DFT results

compound	space group	system	method	remark	result
rhombohedral CrRuCN	R3m	-	AM05	doubtful: it includes the strain energy of another functional's geometry	formation energy 0.18 eV per atom
trigonal ZrSi3C2Ge2	P3m1	-	rev-vdW-DF2	-	density of states within about 0.2 eV of the Fermi level 0.370 states/eV per atom
trigonal ordered TiS1.25Se0.25Te0.5	P3m1	under 2 GPa	PBE+D3(BJ)	doubtful	density of states within about 0.4 eV of the Fermi level 0.630 states/eV per atom
monoclinic ordered Mg0.125Cd0.5Zn0.375O	Pm	ε_[001] = -2.4%, uniaxial	PBEsol	-	energy relative to the unstrained cell 1.949 meV/atom; uniaxial stress, positive in tension -1.750 GPa
monoclinic AlCl3	C2/m	under biaxial strain of +2.4% in the (001) plane	r2SCAN+D3(BJ)-ATM	-	electron effective mass 1.17 electron masses
tetragonal ordered Ba0.5Sr0.5O	P4/mmm	-	WC	-	calculated band gap 2.24 eV
Si5Ge3	P-43m	-2.25% uniaxial strain along [110]	Tersoff (force field)	-	lowest optical phonon at the zone centre (negative if imaginary) 174.7 cm⁻¹
orthorhombic Pt3PdZn4	Pmm2	under biaxial strain of +2.25% in the (001) plane	PBE	-	density of states within about 0.2 eV of the Fermi level 0.226 states/eV per atom
rhombohedral BiMn2ScO6	R3	-	CHGNet 0.3.0 (machine-learned potential)	-	elastic constant C44 36.17 GPa; Poisson's ratio (Hill average) 0.355; longitudinal speed of sound in a polycrystal 5.119 km/s; transverse speed of sound in a polycrystal 2.426 km/s; elastic Debye temperature 352.1 K
tetragonal Cs2Mg2SbBi	P4mm	-	PBE+D3(BJ)	-	formation energy -0.63 eV per atom
trigonal ScBN2	P3m1	-	PBEsol	-	static dielectric constant 35.9
tetragonal FeIr2Ni4Ge	P4/mmm	under biaxial strain of -0.5% in the (100) plane	PBE	-	volume 12.3 Å³ per atom
tetragonal Mg2Co5NiB2	P4/mbm	-	PBE	-	largest spin moment on one atom 0.770 μB
monoclinic Mn3SSe2	C2/m	under biaxial strain of +1.5% in the (010) plane	PBEsol	-	lattice constant a 6.450 Å; lattice constant b 10.97 Å; lattice constant c 3.721 Å; density 5.458 g/cm³; mean distance to the nearest neighbour 2.567 Å; shortest distance from S to its first shell of neighbours 2.507 Å
FeSi-type OsSi	P213	-2% biaxial strain in the (111) plane	PBE	-	energy relative to the unstrained cell 16.47 meV/atom; mean in-plane stress, positive in tension -9.835 GPa
MgPbO2	-	2D sheet, +1.5% in-plane biaxial strain	rSCAN	doubtful	ionization energy 4.79 eV